Simulation summary

formula & symmetry & case & method & remark & result \\
\hline
CaLa2Cd3 & P4/mmm & - & hybrid DFT (HSE06) & - & volume 30 A^3/atom \\
GePdNi2Si2 & P4mm & on the lattice of PtPdNi2Si2 & SCAN & - & density of states N(E) averaged over approximately EF ± 0.2 eV 0.397 states/eV per atom \\
Cu2SbPS8 & C2 & - & rVV10 & - & volume 25 A^3/atom \\
ZnN6 & C2 & -0.8% biaxial strain in the (001) plane & DSH & - & calculated Eg^dir 6.805 eV \\
VSeBr & P21/m & at 6 GPa & r2SCAN+D3(BJ) & - & max. atomic spin moment ms 1.919 μB \\
KRb3SeSO6 & P3m1 & - & r2SCAN+D3(BJ) & - & ε∞ (isotropic average) 2.507; directionally averaged long-wavelength refractive index 1.583; Δn (ne − no) -0.039 \\
SrBi2TiO6 & R3 & at 4 GPa & r2SCAN+D3(BJ) & - & calculated bandgap energy 3.2 eV \\
tetragonal MgRu2Al3 & P4/mmm, no. 123 & - & TM & doubtful: it includes the strain energy of another functional's geometry & E_form -0.5 eV/atom \\
tetragonal CoNiIr4 & P4/mmm, no. 123 & - & PBEsol+DMFT & - & long-time d-shell moment in the paramagnet (maximum over sites) 0.595 μB; largest instantaneous d-electron local moment 1.601 μB; quasiparticle mass renormalisation 1.395 \\
AlVW & P3m1 & - & DFT-PBEsol & - & room-temperature resistivity 15 micro-ohm cm \\
orthorhombic CoGe2 (cobalt digermanide) & Pnnm, no. 58 & - & mBEEF & doubtful: it includes the strain energy of another functional's geometry & E_form -0.1 eV/atom \\
hexagonal Mn3N & P6322, no. 182 & - & DFT-PBEsol & not the ground state & volume 9 A^3/atom \\